Computed values

formula  system  theory  harmonic wavenumber of the lowest-frequency vibrational mode [cm⁻¹]
gaseous Ru(C11H17)(C7H5F6) (C11H17 has SMILES CCc1c(C)c(C)[c-](C)c1C, C7H5F6 has SMILES C=C(C=C([CH2-])C(F)(F)F)C(F)(F)F)  of the crystal in space group P21, Z = 2 (primitive cell)  rev-vdW-DF2  21
gaseous Pb(C9H10NS2)2 (C9H10NS2 has SMILES CN(Cc1ccccc1)C(=S)[S-])  from the crystal with space group P2/c, 2 formula units per primitive cell  rev-vdW-DF2  20
gaseous Al(hfac)3  from the P21/c structure with 4 formula units per primitive unit cell, hypothetical, modelled on the Cr analogue's crystal packing  rev-vdW-DF2  5